Calculated properties

| Formula | Space group | System | Method | Calculated direct band gap [eV] |
|---|---|---|---|---|
| BaSr5O6 | C2/m, #12 | (010) surface plane, 5.5-Å-thick slab | DFT-HSE06 | 1.873 |
| Sc3GaAlN5 | Imm2, #44 | - | r2SCAN+D3(BJ)-ATM | 1.488 |
| Na6OTe2 | P-3m1 | (10-10) surface, 5.9 Å film | DFT-r2SCAN | 1.286 |
| HgZnSeTe | Pmn2_1, #31 | (010) surface plane, 8.7-Å-thick slab | N12-SX | 1.694 |